SevenNet-0 (machine-learned potential) predicts that a neutral selenium vacancy (next to 3 W) in trigonal NbWSe2S2 in P3m1, no. 156 (24 atoms per supercell, pure elements as reference) (remark: doubtful: it includes the strain energy of another functional's geometry) has a formation energy of 2.85 eV.
PBE predicts that a (010)-oriented film of Ta2O5 (roughly 13 angstroms thick) has an IP of 5.37 eV.
PBEsol gives La2GaAl2As in Imm2 a cell length a of 4.329 Å, a b of 4.342 Å, a c-axis lattice parameter of 14.70 Å, a density of 5.727 g cm⁻³, a ⟨dNN⟩ of 2.722 Å and a shortest interatomic distance d_min of 2.443 Å.
MS2 gives cubic GeTe in Fm-3m, no. 225 (remark: doubtful: the gap is so narrow that the bands may be crossed or inverted) a calculated electronic band gap of 0.12 eV. When GeTe (amorphous) is measured, the optical gap is 0.7 eV (amorphous).
MS2 predicts that tetragonal HfVPd2Ni4Ge4 in I4mm, no. 107 (remark: doubtful: it includes the strain energy of another functional's geometry) has an energy of mixing ΔE_mix (reference states: HfPdNi2Ge2 and VPdNi2Ge2, both in space group P4mm) of 10.40 meV per atom.
PBE gives the (11-20) surface of WC-type MoN in P-6m2 (4.3 Å film) a density of states within about 0.2 eV of the Fermi energy of 0.755 states/eV per atom.
r2SCAN gives cubic Zr4C3N in Pm-3m, no. 221 a G_VRH of 184.5 GPa, an E_VRH of 440.8 GPa and an energy of mixing ΔE_mix (reference states: ZrN and ZrC, both in space group Fm-3m) of -45.90 meV per atom.
PBE gives T2-MgAl2C2(10-11) surface (slab thickness = 10.5 Å) an IP of 3.61 eV.